Q: What does HSE06 give for Te_{Se} (site 2 of 5) in trigonal Cd4Zn4S3Se5 (space group P3m1, no. 156) (1 in 15)?
A: The calculated widest gap near the Fermi level is 1.510 eV and the calculated gap between filled and empty levels is 1.510 eV.

Q: What does PBEsol give for H_{i}[0] in monoclinic Cd3Zn3S2Se4 (space group Pm, no. 6) (24-atom cell)?
A: The calculated widest gap near the Fermi level is 0.817 eV and the calculated gap between filled and empty levels is 0.000 eV.